How well do first-principles methods describe K2Sn2S5 (C2/c)?

Density. Calculations give 3.27 g/cm³ with r2SCAN meta-GGA, 3.36 g/cm³ with r2SCAN+rVV10, 3.49 g/cm³ with HSE06+D3 and 3.14 g/cm³ with DFT (PBE). In the lab it is 3.35 g/cm³ (monoclinic, X-ray) and 3.33 g/cm³ (monoclinic, X-ray).

Band gap. Calculations give 1.86 eV with r2SCAN meta-GGA, 2.40 eV with HSE06 hybrid DFT, 2.81 eV with G₀W₀@r2SCAN, plus r2SCAN's shift by spin-orbit coupling, on the r2SCAN+rVV10 structure, 1.45 eV with DFT (PBEsol), 3.11 eV with PBE0, 1.49 eV with PBE+D3, 2.87 eV with GLLB-SC, on the r2SCAN+rVV10 structure, 7.16 eV with LC-ωPBE, on the r2SCAN+rVV10 structure, 1.37 eV with DFT-LDA, 1.42 eV with optB86b-vdW, 1.38 eV with DFT (PBE), 3.03 eV with DD-RSH-CAM with spin-orbit coupling, on the r2SCAN+rVV10 structure, 1.89 eV with r2SCAN+D4 and 1.79 eV with HLE17, on the r2SCAN+rVV10 structure. Experiment gives 2.36 eV (monoclinic).